Calculated properties

According to HSEsol, Hf2B3 (Cmcm) has a density of states within about 0.2 eV of the Fermi level of 0.182 states/eV per atom.

According to MACE-MPA-0 (machine-learned potential), Ti<sub>2</sub>V<sub>2</sub>ZnAlC<sub>2</sub> (Imm2, No. 44) has a transverse speed of sound in a polycrystal of 4.034 km/s and an elastic Debye temperature of 568.9 K.

According to HSE06 hybrid DFT, BaAlSnH (P3m1, No. 156) has a mean electron effective mass of 0.33 m_e.

At the SOGGA11 level, Zr<sub>3</sub>MoAl<sub>2</sub>N<sub>2</sub> (P3m1, No. 156) shows a density of states within about 0.4 eV of the Fermi level of 0.461 states/eV per atom.

At the mBEEF level, the Ag<sub>Pd</sub> (q = 0) defect (next to 12 Pd) in Pd<sub>7</sub>Ag (Fm-3m, No. 225) (Ag-rich environment, 32 atoms per supercell) (remark: doubtful: it includes the strain energy of another functional's geometry) shows a formation energy of -0.07 eV.

According to DFT (PBEsol), ZrTiCu (P4/nmm, No. 129) has a bulk modulus of 125 GPa.

At the r2SCAN meta-GGA level, AgGa<sub>2</sub>AsTe<sub>2</sub> (I-4m2, No. 119) shows a bulk modulus of 53 GPa.

At the HSE06 hybrid DFT level, the (100) surface of Ag2AlBO4 (I-4) (9.6 Å film) shows an ionization energy of 5.92 eV.